First-principles data

HSE06 (relaxed in HSE06) predicts that the interstitial N2 molecule in InGaZnO4 (amorphous, low density, 5.24 g/cm³) (adjacent to a void, where the charge 0 state is an N2 molecule with no metal bound to either N, Fermi energy at the conduction band edge, relative to gaseous N2) (remark: a learned potential made the glass; not checked against measurements; without dispersion; one site in one model) has a formation energy in charge state 0 of -0.02 eV.
transition-state theory on r2SCAN+rVV10 gives trichloro(cyclopentadienyl)hafnium adsorbed on a full inhibitor layer of (dimethylamino)trimethylsilane (bound by SiMe3(NMe2) + H* → SiC3H9* + C2H7N; 2.8 per nm²) on a-SiO2 with an OH site density of 4.1 sites/nm² (simulation cell cross-section 1.45 nm²) (remark: not checked against measurements; one patch of a glass that a learned potential made; the slab has a lower form; with estimated vibrations) a log10 of the rate constant for non-dissociative desorption in s⁻¹ at 150 °C of 12.3.